Simulation summary

With TASK, we obtain for V_O–H complex near the a-SiO$_{2}$/a-InGaZnO$_{4}$ interface, model 2 (0.4 Å into the amorphous SiO2 from interface 1) (remark: one site in one model; shallow levels aren't counted; the passivant doesn't stay bonded at the defect; includes a wider rearrangement of the stack; its depth differs with its charge) a stable charge with the Fermi level at the VBM of amorphous InGaZnO4 of 3 e and a stable charge with the Fermi level at the CBM of amorphous InGaZnO4 of 1 e. Calculations on V_O–H complex near the a-Al$_{2}$O$_{3}$/a-InGaZnO$_{4}$ interface (1.5 Å into the amorphous InGaZnO4 from interface 1) with HISS (remark: one site in one model; shallow levels aren't counted; the passivant doesn't stay bonded at the defect; a nearby site is lower; a lower state of another sort isn't counted) yield a stable charge with the Fermi level at the VBM of amorphous InGaZnO4 of 3 e and a stable charge with the Fermi level at the CBM of amorphous InGaZnO4 of 1 e. Calculations on near-interfacial O_i defect in an a-HfO$_{2}$/a-InGaZnO$_{4}$ stack (0.5 Å into the amorphous HfO2 from interface 1, bonded to 1 Hf + 1 O + 1 Zn at charge 0, bonded to 1 Hf + 1 In + 1 Zn at charge -2) with TASK (remark: one site in one model; shallow levels aren't counted; includes a wider rearrangement of the stack; its depth differs with its charge) yield a stable charge with the Fermi level at the VBM of amorphous InGaZnO4 of 0.00 e and a stable charge with the Fermi level at the CBM of amorphous InGaZnO4 of -2 e.